Calculations on intermetallic Co3AlNi2 (P3m1) with GGA-PBEsol (remark: without LO-TO splitting) yield an ω_max(Γ) of 378 1/cm.

With HSE, we obtain for chalcopyrite BeSiN2 a calculated smallest valence-to-conduction band gap at the same k-point of 4.964 eV.

Calculations on manganese gallium sulfide (Mn2Ga2S5) (P-3m1) with rVV10 (remark: not the ground state) yield a lowest zone-center optical phonon frequency (negative if imaginary) of 35.55 1/cm.

With PET-OMAD-S (machine-learned potential), we obtain for calcium gallium germanide (Ca2Ga3Ge) (Cm) a lowest zone-center optical phonon frequency (negative if imaginary) of 79.85 1/cm.

With r²SCAN, we obtain for gadolinium indium oxide (GdInO3) (R-3c) a lowest zone-center optical phonon frequency (negative if imaginary) of -155.8 1/cm.

With HISS, we obtain for intermetallic SnAuAgIn (I-4m2) (remark: without LO-TO splitting) an ω_max(Γ) of 139 1/cm.

Calculations on ordered Sc2Hf0.5Ti0.5In3 (I4/mmm) with HISS (remark: doubtful: the cells may be in different spin or electronic states, so their differences needn't come from the stated change) yield a density of states N(E) averaged over approximately EF ± 0.4 eV of 0.316 states/eV per atom.

Calculations on GaB2N3 (P3m1) with r²SCAN yield a mass density of 4.831 g/cc, an avg. NN distance rNN of 1.593 Å, an a of 2.774 Å, a c-axis length of 6.880 Å and an average distance from the N site to its first coordination shell of 1.643 Å.

Calculations on magnesium cadmium zinc oxide (MgCd3Zn2O6) (P3m1) with PET-MAD-S 1.6 (machine-learned potential) yield a lowest zone-center optical phonon frequency (negative if imaginary) of 29.23 1/cm, a directionally averaged lattice thermal conductivity κL at 300 K of 8.425 W/m·K, a lattice thermal conductivity κ⊥ (normal to c) at 300 K of 10.92 W/m·K, a lattice thermal conductivity κL along c at 300 K of 3.434 W/m·K and a mean κ_lat of the monoisotopic crystal at T = 300 K of 8.802 W/m·K.

With r²SCAN, we obtain for intermetallic NbCdGa2 (P4/mmm) an average volume per atom of 17.0 Å3/atom.

Calculations on intermetallic RuCu8 (I4/mmm) with r²SCAN (remark: without LO-TO splitting) yield an ω_max(Γ) of 235 1/cm.

With PBEsol+DMFT, we obtain for MnAl2 (P6/mmm) (remark: not the ground state) a largest persistent d-electron local moment in the paramagnet of 2.457 μ_B and a maximum short-time (τ = 0) d-shell moment of 2.960 μ_B.

Calculations on magnesium cadmium zinc oxide (Mg2CdZn3O6) (P3m1) with r²SCAN+rVV10 (remark: doubtful: it includes the strain energy of another functional's geometry) yield a formation energy per atom of -2.03 eV/atom.

Calculations on barium iridium germanide (BaIrGe) (P4/nmm) with HSE yield a lowest zone-center optical phonon frequency (negative if imaginary) of 65.18 1/cm.

With r²SCAN+rVV10, we obtain for BP (P-6m2) (-3% uniaxial strain along [1-100]) an a of 3.137 Å, a c-axis length of 7.377 Å, a mass density of 2.165 g/cc, an avg. NN distance rNN of 1.813 Å, a smallest first-neighbour distance of phosphorus of 1.813 Å and a distance from phosphorus to the furthest atom in its first coordination sphere of 1.838 Å. In experiments on unstrained BP (sphalerite, F-43m), the density is 2.97 g/cm³ (theoretical (X-ray) density).

Calculations on ordered Mg0.2Cd0.4Zn0.4O (R3m) (+2% biaxial strain in the (10-10) plane) with HISS yield a calculated smallest valence-to-conduction band gap at the same k-point of 2.545 eV, an E_strain of 6.217 meV per atom and an average of the two in-plane principal stresses (tension taken as positive) of 3.753 GPa.